| Compound | Space group | Case | Functional | Remark | Result |
|---|---|---|---|---|---|
| ceria (CeO2) | - | La_Ce | hybrid DFT (HSE06) | - | dNN(La–O) at q = +3 2.35 Å; off-centre displacement of the La atom at charge +3 0.06 Å; dNN(La–O) at q = +2 2.36 Å; off-centre displacement of the La atom at charge +2 0.05 Å; dNN(La–O) at q = +1 2.39 Å; off-centre displacement of the La atom at charge +1 0.05 Å |
| rhombohedral BaTiO3 | - | La_Ti | hybrid DFT (HSE06) | - | dNN(La–O) at q = 0 2.27 Å; off-centre displacement of the La atom at charge 0 0.11 Å; dNN(La–O) at q = -1 2.25 Å; off-centre displacement of the La atom at charge -1 0.12 Å |
| rutile TiO2 | P4_2/mnm | La_Ti | hybrid DFT (HSE06) | - | dNN(La–O) at q = +1 2.23 Å; off-centre displacement of the La atom at charge +1 0.58 Å; dNN(La–O) at q = -1 2.22 Å; off-centre displacement of the La atom at charge -1 0.35 Å |
| sinoite (Si2ON2) | - | La_Si | DFT (r2SCAN) | - | dNN(La–O) at q = 0 2.13 Å; off-centre displacement of the La atom at charge 0 1.89 Å; dNN(La–O) at q = -1 2.16 Å; off-centre displacement of the La atom at charge -1 0.92 Å; dNN(La–O) at q = -2 2.28 Å; off-centre displacement of the La atom at charge -2 0.90 Å |
| cubic Y2O3 | - | La_Y, on the 8a site with 6 O neighbours at a mean 2.28 Å | hybrid DFT (HSE06) | this charge state isn't settled | dNN(La–O) at q = +1 2.35 Å; off-centre displacement of the La atom at charge +1 0.04 Å; dNN(La–O) at q = -1 2.39 Å; off-centre displacement of the La atom at charge -1 0.15 Å |
| HfZrO4 | P21 | La on Zr's site, an ordered alloy | DD-RSH-CAM | - | dNN(La–O) at q = +1 2.21 Å; off-centre displacement of the La atom at charge +1 0.24 Å; dNN(La–O) at q = 0 2.30 Å; off-centre displacement of the La atom at charge 0 0.15 Å; dNN(La–O) at q = -1 2.22 Å; off-centre displacement of the La atom at charge -1 0.13 Å |
| ferroelectric LiNbO3 | R3c | La_Nb | DFT (r2SCAN) | - | dNN(La–O) at q = +4 2.23 Å; off-centre displacement of the La atom at charge +4 0.43 Å; dNN(La–O) at q = +2 2.23 Å; off-centre displacement of the La atom at charge +2 0.26 Å; dNN(La–O) at q = -2 2.23 Å; off-centre displacement of the La atom at charge -2 0.19 Å |
| HfSiO4 | I4_1/amd | La_Hf | hybrid DFT (HSE06) | this charge state isn't settled | dNN(La–O) at q = +1 2.23 Å; off-centre displacement of the La atom at charge +1 0.24 Å |
| monoclinic Ga2O3 | - | La_Ga, on the 4i site with 6 O neighbours at a mean 2.00 Å | DFT (r2SCAN) | - | dNN(La–O) at q = 0 2.23 Å; off-centre displacement of the La atom at charge 0 0.32 Å |
| YAG (Y3Al5O12) | - | La_Y | DD-RSH-CAM | this charge state isn't settled | dNN(La–O) at q = -1 2.41 Å; off-centre displacement of the La atom at charge -1 0.08 Å; dNN(La–O) at q = -2 2.45 Å; off-centre displacement of the La atom at charge -2 0.00 Å |
| ferroelectric LiTaO3 | - | La_Li | hybrid DFT (HSE06) | this charge state isn't settled | dNN(La–O) at q = +2 2.25 Å; off-centre displacement of the La atom at charge +2 0.51 Å |